Relaxed structures from a DFT study of La on Ca's site next to O on F's site in CaF2 (Fm-3m)

They can include metastable forms and reference structures, such as a clean host or a free molecule. Learned potentials proposed many of the starting structures, and made any amorphous part.

A periodic cell (Ca39F79LaO, charge +1, net moment 1 μB), relaxed in HSE06:
120
Lattice="-5.4676 8.2014 8.2014 -8.2014 8.2014 -5.4676 -8.2014 -5.4676 8.2014" pbc="T T T"
Ca -8.201 8.183 -5.447
F -6.83 6.826 -4.102
Ca -8.208 5.481 -2.743
F -6.834 4.115 -1.382
F -4.11 4.1 -1.359
F -9.63 6.838 -1.367
F -6.861 6.836 -1.369
F -9.582 9.568 -1.362
Ca -8.202 2.799 -0.063
Ca -2.729 2.732 0.006
Ca -10.958 5.473 0
Ca -5.48 5.48 0
Ca -8.222 8.192 -0.005
Ca -10.932 10.938 0.005
F -6.805 1.404 1.334
F -4.115 1.371 1.367
F -1.383 1.361 1.376
F -12.317 4.112 1.362
F -9.579 4.099 1.357
F -6.837 4.101 1.363
F -4.096 4.116 1.362
F -12.3 6.844 1.378
F -9.576 6.827 1.365
F -6.843 6.837 1.364
F -12.29 9.582 1.397
F -9.571 9.558 1.372
F -12.292 12.304 1.368
La -8.17 0.03 2.703
Ca -2.761 0.004 2.738
Ca -10.987 2.786 2.728
Ca -5.414 2.802 2.738
Ca -8.204 5.472 2.73
Ca -13.678 5.474 2.756
Ca -10.931 8.192 2.75
Ca -13.655 10.949 2.752
O -6.786 -1.378 4.114
F -4.233 -1.365 4.102
F -12.291 1.365 4.1
F -9.582 1.374 4.099
F -6.826 1.438 4.106
F -4.117 1.373 4.119
F -15.045 4.097 4.106
F -12.313 4.104 4.099
F -9.573 4.088 4.098
F -6.831 4.118 4.105
F -4.087 4.108 4.102
F -15.04 6.835 4.127
F -12.302 6.833 4.103
F -9.564 6.825 4.102
F -6.831 6.84 4.098
F -15.03 9.568 4.099
F -12.297 9.569 4.115
F -9.566 9.558 4.102
F -15.023 12.306 4.102
F -12.274 12.306 4.102
F -15.044 15.039 4.109
Ca -10.968 -0.005 5.517
Ca -13.683 2.723 5.459
Ca -8.2 2.797 5.516
Ca -16.416 5.459 5.462
Ca -10.935 5.469 5.46
Ca -5.455 5.478 5.473
Ca -13.667 8.201 5.467
Ca -8.185 8.189 5.462
Ca -16.39 10.928 5.453
Ca -10.928 10.936 5.463
Ca -8.175 -2.818 5.552
Ca -5.441 0.039 5.566
F -9.573 -1.379 6.827
F -12.316 1.361 6.833
F -9.572 1.369 6.817
F -6.841 1.386 6.838
F -15.046 4.088 6.825
F -12.303 4.085 6.816
F -9.572 4.114 6.839
F -6.827 4.111 6.845
F -17.777 6.835 6.824
F -12.295 6.829 6.822
F -9.552 6.833 6.823
F -6.824 6.832 6.838
F -17.77 9.568 6.819
F -15.032 9.573 6.836
F -12.293 9.575 6.841
F -9.548 9.571 6.822
F -17.758 12.291 6.824
F -15.039 12.318 6.822
F -6.822 -4.124 6.857
F -6.839 -1.368 6.885
F -15.038 6.83 6.852
Ca -13.674 5.415 8.138
Ca -16.449 8.199 8.145
Ca -10.877 8.201 8.137
Ca -8.204 -0.002 8.214
Ca -10.937 2.722 8.191
Ca -8.187 5.474 8.205
Ca -19.137 10.92 8.198
F -12.306 4.102 9.548
F -12.29 6.832 9.499
F -15.043 9.598 9.535
F -9.571 -1.369 9.562
F -12.306 1.374 9.561
F -9.569 1.364 9.557
F -15.038 4.108 9.562
F -9.553 4.077 9.55
F -17.751 6.828 9.566
F -15.045 6.83 9.563
F -9.578 6.822 9.564
F -20.488 9.563 9.572
F -17.751 9.567 9.561
Ca -10.935 0.011 10.921
Ca -13.674 2.722 10.933
Ca -16.43 5.411 10.934
Ca -10.905 5.374 10.899
Ca -19.125 8.197 10.932
F -12.299 1.354 12.298
F -15.033 4.108 12.313
F -12.301 4.054 12.303
F -17.709 6.828 12.302
F -14.936 6.813 12.324
F -15.028 4.081 15.057

A periodic cell (Ca39F79LaO), relaxed in HSE06:
120
Lattice="-5.4676 8.2014 8.2014 -8.2014 8.2014 -5.4676 -8.2014 -5.4676 8.2014" pbc="T T T"
La -8.109 8.111 -5.373
O -6.852 6.854 -4.116
Ca -8.128 5.493 -2.755
F -6.814 4.095 -1.361
F -4.091 4.089 -1.355
F -9.567 6.858 -1.37
F -9.584 9.593 -1.351
F -6.83 6.831 -1.281
Ca -8.199 2.743 -0.007
Ca -2.753 2.752 0
Ca -10.912 5.473 -0.013
Ca -5.47 5.465 0.01
Ca -8.201 8.207 0.007
Ca -10.936 10.953 0.024
F -12.288 4.121 1.347
F -6.83 1.364 1.364
F -4.097 1.363 1.371
F -1.376 1.378 1.414
F -9.56 4.106 1.365
F -6.832 4.097 1.368
F -4.098 4.098 1.373
F -9.566 6.837 1.368
F -6.836 6.834 1.407
F -12.288 6.854 1.364
F -12.302 9.576 1.371
F -9.57 9.575 1.377
F -12.319 12.312 1.371
Ca -10.929 2.736 2.734
Ca -5.471 2.727 2.727
Ca -13.621 5.516 2.733
Ca -8.206 5.466 2.733
Ca -10.93 8.208 2.733
Ca -13.666 10.937 2.736
Ca -2.782 0.003 2.783
F -6.836 -1.364 4.099
F -4.114 -1.367 4.111
F -12.219 1.36 4.105
F -9.536 1.363 4.098
F -6.825 1.363 4.098
F -4.112 1.373 4.115
F -12.306 4.095 4.083
F -9.567 4.1 4.103
F -6.836 4.088 4.086
F -4.098 4.093 4.091
F -15.01 4.235 4.129
F -12.292 6.832 4.104
F -9.572 6.83 4.099
F -6.836 6.829 4.122
F -15.031 6.883 4.108
F -12.298 9.538 4.103
F -15.032 9.588 4.101
F -9.564 9.563 4.104
F -12.294 12.222 4.109
F -15.034 12.316 4.082
Ca -8.203 -2.714 5.447
Ca -13.692 2.662 5.447
Ca -5.466 5.424 5.422
Ca -8.225 8.197 5.449
Ca -10.925 -0.003 5.47
Ca -5.472 0.007 5.474
Ca -8.204 2.722 5.462
Ca -10.952 5.448 5.466
Ca -16.403 5.521 5.519
Ca -13.666 8.212 5.474
Ca -16.38 10.948 5.458
Ca -10.933 10.925 5.473
F -6.791 -4.09 6.826
F -9.557 -1.369 6.842
F -6.828 -1.372 6.835
F -12.299 1.343 6.834
F -9.565 1.362 6.835
F -6.835 1.36 6.834
F -15.056 4.103 6.832
F -12.31 4.091 6.837
F -9.585 4.083 6.828
F -6.849 4.09 6.818
F -12.305 6.828 6.832
F -9.57 6.821 6.832
F -6.845 6.791 6.833
F -17.754 9.579 6.822
F -15.033 9.575 6.836
F -12.301 9.565 6.839
F -9.568 9.553 6.842
F -17.756 12.314 6.813
F -15.024 12.308 6.832
F -15.037 6.849 6.851
F -17.775 6.861 6.85
Ca -8.198 0.008 8.206
Ca -10.953 2.72 8.192
Ca -8.253 5.421 8.2
Ca -13.674 5.455 8.196
Ca -16.407 8.216 8.224
Ca -10.945 8.192 8.2
Ca -19.087 10.94 8.152
F -20.476 9.546 9.439
F -9.567 -1.372 9.573
F -12.303 1.364 9.557
F -9.565 1.365 9.565
F -15.039 4.105 9.571
F -12.308 4.096 9.573
F -9.583 4.088 9.563
F -17.771 6.842 9.581
F -15.042 6.838 9.572
F -12.322 6.829 9.565
F -9.616 6.829 9.573
F -6.967 6.813 9.597
F -17.771 9.592 9.569
F -15.031 9.575 9.567
Ca -10.931 0.008 10.926
Ca -13.673 2.732 10.934
Ca -16.408 5.478 10.935
Ca -10.949 5.467 10.93
Ca -13.669 8.204 10.927
Ca -19.156 8.226 11.011
F -12.296 1.365 12.259
F -15.035 4.098 12.302
F -12.3 4.102 12.31
F -17.761 6.825 12.324
F -15.029 6.833 12.302
F -15.058 4.121 15.014

A periodic cell (Ca39F79LaO, charge +1, net moment 1 μB), relaxed in DD-r2SCAN (45.6% exact exchange):
120
Lattice="-5.4035 8.1053 8.1053 -8.1053 8.1053 -5.4035 -8.1053 -5.4035 8.1053" pbc="T T T"
Ca -8.106 8.088 -5.382
F -6.75 6.747 -4.053
Ca -8.111 5.417 -2.709
F -6.753 4.068 -1.365
F -9.504 6.758 -1.35
F -6.775 6.756 -1.351
F -4.062 4.051 -1.341
F -9.471 9.456 -1.345
Ca -8.107 2.767 -0.062
Ca -2.699 2.7 0.007
Ca -10.829 5.412 -0.002
Ca -5.415 5.416 0.001
Ca -8.124 8.097 -0.004
Ca -10.803 10.811 0.006
F -6.721 1.395 1.312
F -12.175 4.067 1.345
F -9.467 4.052 1.343
F -6.758 4.053 1.348
F -4.048 4.068 1.345
F -6.763 6.757 1.349
F -1.367 1.345 1.361
F -4.067 1.354 1.354
F -9.465 6.749 1.351
F -12.156 6.764 1.367
F -9.46 9.447 1.356
F -12.144 9.473 1.383
F -12.148 12.16 1.353
La -8.081 0.032 2.671
Ca -2.726 0.002 2.71
Ca -10.861 2.756 2.697
Ca -5.351 2.769 2.707
Ca -13.519 5.41 2.724
Ca -8.109 5.409 2.699
Ca -10.803 8.097 2.72
Ca -13.496 10.822 2.721
F -9.461 4.043 4.05
O -6.709 -1.371 4.078
F -4.164 -1.35 4.056
F -12.147 1.349 4.052
F -9.476 1.369 4.059
F -6.74 1.422 4.066
F -4.069 1.357 4.072
F -14.869 4.049 4.059
F -12.171 4.058 4.054
F -6.752 4.068 4.057
F -4.039 4.063 4.057
F -9.453 6.747 4.055
F -14.865 6.755 4.077
F -12.158 6.754 4.058
F -6.752 6.758 4.051
F -9.454 9.446 4.057
F -14.854 9.456 4.052
F -12.153 9.458 4.067
F -14.85 12.163 4.055
F -12.136 12.163 4.056
F -14.871 14.863 4.063
Ca -13.522 2.692 5.397
Ca -16.224 5.395 5.399
Ca -10.807 5.405 5.398
Ca -5.392 5.414 5.41
Ca -13.508 8.105 5.403
Ca -8.091 8.093 5.4
Ca -16.199 10.8 5.391
Ca -10.801 10.809 5.4
Ca -8.085 -2.786 5.489
Ca -10.84 -0.006 5.451
Ca -5.372 0.04 5.502
Ca -8.105 2.764 5.453
F -9.458 -1.364 6.748
F -9.458 1.351 6.739
F -14.872 4.04 6.746
F -12.158 4.037 6.736
F -17.571 6.754 6.743
F -12.152 6.751 6.747
F -9.441 6.752 6.744
F -17.564 9.458 6.738
F -9.438 9.46 6.742
F -17.55 12.145 6.745
F -14.866 12.175 6.742
F -6.743 -4.077 6.78
F -6.758 -1.351 6.804
F -12.17 1.346 6.754
F -6.76 1.371 6.761
F -9.461 4.066 6.761
F -6.746 4.065 6.766
F -14.863 6.751 6.768
F -6.745 6.752 6.759
F -14.857 9.46 6.757
F -12.151 9.462 6.762
Ca -13.514 5.351 8.044
Ca -16.258 8.104 8.05
Ca -10.751 8.106 8.044
Ca -8.108 -0.001 8.118
Ca -10.809 2.69 8.095
Ca -8.092 5.41 8.109
Ca -18.913 10.794 8.104
F -9.457 1.349 9.446
F -12.162 1.357 9.449
F -9.441 4.029 9.437
F -12.163 4.052 9.437
F -14.875 6.745 9.441
F -12.141 6.744 9.389
F -14.878 9.493 9.418
F -9.46 -1.353 9.451
F -14.861 4.06 9.452
F -17.543 6.75 9.456
F -9.468 6.743 9.454
F -20.251 9.452 9.461
F -17.546 9.456 9.451
Ca -10.807 0.011 10.794
Ca -13.513 2.691 10.805
Ca -10.773 5.311 10.771
Ca -16.239 5.35 10.808
Ca -18.904 8.102 10.806
F -12.156 1.34 12.154
F -12.156 4.009 12.159
F -14.855 4.06 12.17
F -17.513 6.749 12.159
F -14.786 6.731 12.183
F -14.857 4.031 14.884

A periodic cell (Ca39F79LaO), relaxed in DD-r2SCAN (45.6% exact exchange):
120
Lattice="-5.4035 8.1053 8.1053 -8.1053 8.1053 -5.4035 -8.1053 -5.4035 8.1053" pbc="T T T"
La -8.017 8.018 -5.314
O -6.766 6.767 -4.063
Ca -8.038 5.421 -2.716
F -9.455 6.775 -1.353
F -6.735 4.043 -1.342
F -4.044 4.042 -1.341
F -6.75 6.75 -1.263
F -9.471 9.477 -1.336
Ca -8.102 2.708 -0.006
Ca -2.722 2.72 0.001
Ca -10.786 5.408 -0.012
Ca -5.406 5.4 0.011
Ca -8.105 8.109 0.007
Ca -10.808 10.823 0.022
F -6.751 1.347 1.348
F -12.144 4.07 1.333
F -9.449 4.056 1.348
F -12.143 6.772 1.346
F -4.051 1.346 1.354
F -1.367 1.369 1.401
F -6.753 4.048 1.354
F -4.051 4.049 1.357
F -9.454 6.756 1.352
F -6.756 6.753 1.388
F -12.157 9.461 1.354
F -9.457 9.462 1.359
F -12.173 12.166 1.354
Ca -2.75 0.002 2.75
Ca -10.8 2.703 2.702
Ca -5.407 2.694 2.695
Ca -8.11 5.4 2.7
Ca -13.462 5.451 2.701
Ca -10.801 8.111 2.701
Ca -13.505 10.807 2.704
F -6.755 -1.348 4.05
F -6.745 1.346 4.05
F -12.162 4.047 4.036
F -6.757 4.038 4.038
F -4.048 4.042 4.041
F -14.858 12.168 4.035
F -4.067 -1.354 4.063
F -12.072 1.344 4.058
F -9.424 1.346 4.05
F -4.065 1.358 4.068
F -9.455 4.051 4.055
F -14.829 4.19 4.085
F -9.461 6.748 4.051
F -6.756 6.748 4.069
F -14.855 6.799 4.059
F -12.147 6.755 4.057
F -12.154 9.426 4.055
F -9.452 9.45 4.054
F -14.855 9.471 4.053
F -12.149 12.075 4.061
Ca -8.106 -2.681 5.382
Ca -10.796 -0.004 5.406
Ca -5.408 0.006 5.41
Ca -13.525 2.635 5.389
Ca -8.107 2.69 5.398
Ca -10.822 5.385 5.402
Ca -5.402 5.359 5.357
Ca -13.505 8.115 5.41
Ca -8.13 8.099 5.383
Ca -16.189 10.817 5.394
Ca -10.804 10.796 5.408
Ca -16.21 5.456 5.454
F -6.707 -4.035 6.738
F -9.473 4.034 6.748
F -6.767 4.042 6.74
F -6.773 6.707 6.743
F -17.545 9.463 6.741
F -17.547 12.169 6.733
F -9.445 -1.355 6.761
F -6.749 -1.355 6.755
F -12.152 1.327 6.758
F -9.452 1.345 6.755
F -6.755 1.345 6.754
F -12.165 4.041 6.756
F -14.877 4.054 6.753
F -12.161 6.746 6.752
F -9.46 6.741 6.752
F -17.567 6.779 6.771
F -14.859 6.77 6.772
F -9.455 9.441 6.762
F -14.857 9.462 6.757
F -12.156 9.451 6.759
F -14.847 12.162 6.751
Ca -8.101 0.007 8.109
Ca -10.823 2.687 8.098
Ca -13.514 5.392 8.1
Ca -8.157 5.356 8.104
Ca -16.214 8.119 8.127
Ca -10.817 8.095 8.104
Ca -18.863 10.81 8.056
F -20.23 9.428 9.322
F -12.158 1.347 9.448
F -9.455 -1.354 9.46
F -9.453 1.349 9.453
F -12.164 4.047 9.459
F -9.472 4.038 9.452
F -14.862 4.055 9.46
F -12.175 6.748 9.453
F -9.501 6.749 9.46
F -6.892 6.726 9.489
F -17.562 6.761 9.469
F -14.864 6.755 9.459
F -17.563 9.477 9.457
F -14.854 9.461 9.455
Ca -10.803 0.006 10.799
Ca -13.513 2.699 10.805
Ca -16.214 5.411 10.807
Ca -10.82 5.401 10.802
Ca -13.508 8.107 10.799
Ca -18.925 8.123 10.877
F -12.152 1.349 12.117
F -14.859 4.049 12.158
F -12.156 4.053 12.163
F -17.55 6.743 12.179
F -14.852 6.753 12.156
F -14.886 4.076 14.834

A periodic cell (Ca39F79LaO, charge +1, net moment 1 μB), relaxed in r2SCAN:
120
Lattice="-5.4383 8.1575 8.1575 -8.1575 8.1575 -5.4383 -8.1575 -5.4383 8.1575" pbc="T T T"
Ca -8.157 8.141 -5.419
F -6.794 6.79 -4.079
Ca -8.166 5.452 -2.726
F -6.797 4.094 -1.374
F -4.088 4.078 -1.35
F -9.585 6.801 -1.359
F -6.827 6.799 -1.36
F -9.532 9.516 -1.355
Ca -8.158 2.783 -0.06
Ca -2.714 2.719 0.005
Ca -10.902 5.442 0.003
Ca -5.452 5.45 0.001
Ca -8.18 8.148 -0.004
Ca -10.873 10.88 0.006
F -6.758 1.403 1.322
F -4.091 1.365 1.36
F -1.376 1.354 1.369
F -12.251 4.09 1.356
F -9.529 4.076 1.351
F -6.802 4.079 1.357
F -4.074 4.095 1.354
F -12.235 6.808 1.371
F -9.527 6.79 1.359
F -6.809 6.8 1.357
F -12.224 9.535 1.392
F -9.522 9.507 1.365
F -12.227 12.239 1.363
La -8.118 0.025 2.695
Ca -2.747 0.007 2.722
Ca -10.927 2.769 2.716
Ca -5.385 2.788 2.725
Ca -13.605 5.445 2.742
Ca -8.161 5.444 2.717
Ca -10.873 8.149 2.736
Ca -13.583 10.892 2.74
O -6.735 -1.375 4.098
F -4.225 -1.36 4.083
F -12.225 1.357 4.08
F -9.534 1.373 4.088
F -6.78 1.441 4.097
F -4.093 1.364 4.098
F -14.965 4.076 4.084
F -12.248 4.083 4.079
F -9.522 4.068 4.076
F -6.795 4.098 4.084
F -4.065 4.087 4.083
F -14.961 6.799 4.106
F -12.237 6.798 4.081
F -9.513 6.791 4.081
F -6.795 6.802 4.077
F -14.95 9.518 4.08
F -12.232 9.519 4.094
F -9.515 9.507 4.082
F -14.945 12.242 4.082
F -12.212 12.242 4.082
F -14.965 14.961 4.089
Ca -13.611 2.709 5.43
Ca -16.329 5.43 5.434
Ca -10.877 5.441 5.431
Ca -5.427 5.45 5.445
Ca -8.141 8.147 5.433
Ca -13.594 8.158 5.438
Ca -16.303 10.87 5.427
Ca -10.87 10.879 5.434
Ca -8.127 -2.799 5.519
Ca -10.909 -0.005 5.488
Ca -5.416 0.045 5.539
Ca -8.158 2.785 5.488
F -6.783 -4.102 6.822
F -9.519 -1.37 6.792
F -12.253 1.354 6.798
F -9.521 1.362 6.785
F -6.809 1.383 6.809
F -14.969 4.065 6.788
F -12.237 4.063 6.779
F -9.523 4.094 6.805
F -6.79 4.092 6.811
F -17.682 6.798 6.789
F -14.959 6.794 6.813
F -12.23 6.794 6.785
F -9.5 6.796 6.787
F -6.788 6.797 6.802
F -17.675 9.518 6.784
F -14.952 9.521 6.802
F -12.228 9.524 6.805
F -9.496 9.522 6.784
F -17.664 12.225 6.788
F -14.961 12.253 6.788
F -6.802 -1.358 6.851
Ca -10.88 2.707 8.147
Ca -13.603 5.385 8.094
Ca -16.359 8.154 8.105
Ca -10.818 8.158 8.093
Ca -8.162 0 8.172
Ca -8.144 5.446 8.162
Ca -19.034 10.862 8.156
F -12.216 6.783 9.438
F -9.521 -1.361 9.513
F -12.241 1.365 9.51
F -9.519 1.358 9.509
F -14.96 4.083 9.51
F -12.245 4.075 9.496
F -9.503 4.054 9.497
F -17.656 6.792 9.517
F -14.968 6.785 9.506
F -9.526 6.787 9.516
F -20.379 9.513 9.522
F -17.656 9.515 9.512
F -14.965 9.549 9.484
Ca -10.852 5.343 10.836
Ca -10.877 0.011 10.865
Ca -13.602 2.706 10.874
Ca -16.342 5.383 10.876
Ca -19.024 8.154 10.876
F -12.234 1.347 12.233
F -12.234 4.031 12.235
F -14.95 4.086 12.246
F -17.62 6.792 12.237
F -14.87 6.77 12.266
F -14.948 4.06 14.977

A periodic cell (Ca39F79LaO), relaxed in r2SCAN:
120
Lattice="-5.4383 8.1575 8.1575 -8.1575 8.1575 -5.4383 -8.1575 -5.4383 8.1575" pbc="T T T"
La -8.069 8.07 -5.348
O -6.81 6.811 -4.09
Ca -8.09 5.457 -2.735
F -6.779 4.071 -1.353
F -9.515 6.819 -1.361
F -4.07 4.068 -1.349
F -6.794 6.794 -1.275
F -9.532 9.538 -1.343
Ca -8.154 2.726 -0.006
Ca -2.74 2.737 0.001
Ca -10.854 5.443 -0.012
Ca -5.441 5.435 0.01
Ca -8.157 8.161 0.007
Ca -10.877 10.893 0.023
F -12.22 4.096 1.342
F -6.795 1.356 1.356
F -4.077 1.354 1.363
F -1.377 1.379 1.413
F -9.509 4.082 1.357
F -6.796 4.074 1.362
F -4.077 4.075 1.365
F -12.221 6.816 1.354
F -9.514 6.799 1.361
F -6.799 6.797 1.396
F -12.236 9.522 1.363
F -9.518 9.523 1.37
F -12.251 12.243 1.364
Ca -10.87 2.72 2.719
Ca -5.442 2.711 2.712
Ca -8.161 5.435 2.718
Ca -13.548 5.486 2.718
Ca -10.871 8.164 2.718
Ca -13.592 10.876 2.721
Ca -2.767 0.002 2.768
F -6.799 -1.357 4.076
F -4.093 -1.362 4.089
F -12.153 1.352 4.084
F -9.486 1.355 4.076
F -6.789 1.354 4.076
F -4.091 1.366 4.095
F -12.239 4.072 4.062
F -9.515 4.077 4.081
F -6.801 4.064 4.064
F -4.074 4.069 4.068
F -14.921 4.216 4.115
F -14.951 6.843 4.085
F -12.225 6.797 4.083
F -9.521 6.792 4.077
F -6.799 6.792 4.095
F -14.951 9.533 4.079
F -12.232 9.488 4.081
F -9.513 9.511 4.081
F -14.953 12.246 4.061
F -12.228 12.157 4.087
Ca -8.158 -2.699 5.417
Ca -10.866 -0.004 5.441
Ca -5.443 0.006 5.445
Ca -13.614 2.653 5.422
Ca -8.16 2.707 5.433
Ca -10.892 5.419 5.437
Ca -5.437 5.393 5.392
Ca -13.592 8.167 5.445
Ca -8.182 8.151 5.418
Ca -16.292 10.887 5.429
Ca -10.874 10.866 5.443
Ca -16.315 5.491 5.49
F -6.747 -4.06 6.78
F -9.506 -1.363 6.805
F -6.792 -1.364 6.799
F -12.232 1.336 6.799
F -9.514 1.354 6.798
F -6.799 1.353 6.797
F -14.973 4.079 6.797
F -12.243 4.068 6.8
F -9.534 4.059 6.791
F -6.811 4.066 6.783
F -6.817 6.747 6.786
F -17.68 6.823 6.815
F -14.955 6.813 6.815
F -12.24 6.791 6.795
F -9.521 6.784 6.795
F -17.658 9.525 6.784
F -14.953 9.522 6.8
F -12.235 9.513 6.802
F -9.516 9.502 6.806
F -17.66 12.248 6.776
F -14.944 12.24 6.795
Ca -10.893 2.704 8.15
Ca -18.984 10.881 8.108
Ca -8.154 0.007 8.162
Ca -13.601 5.426 8.152
Ca -8.209 5.39 8.156
Ca -10.886 8.147 8.156
Ca -16.318 8.171 8.18
F -20.357 9.486 9.383
F -9.515 -1.363 9.521
F -12.237 1.356 9.507
F -9.514 1.358 9.514
F -14.958 4.082 9.521
F -12.242 4.073 9.52
F -9.533 4.064 9.513
F -17.674 6.804 9.529
F -14.96 6.799 9.52
F -12.254 6.791 9.513
F -9.562 6.792 9.521
F -17.675 9.538 9.519
F -14.949 9.522 9.516
F -6.935 6.766 9.553
Ca -10.873 0.006 10.868
Ca -13.6 2.717 10.875
Ca -16.319 5.446 10.877
Ca -10.889 5.436 10.871
Ca -19.048 8.176 10.946
Ca -13.595 8.159 10.869
F -12.231 1.358 12.195
F -14.954 4.075 12.237
F -12.234 4.079 12.241
F -14.948 6.796 12.235
F -17.664 6.787 12.257
F -14.981 4.101 14.93
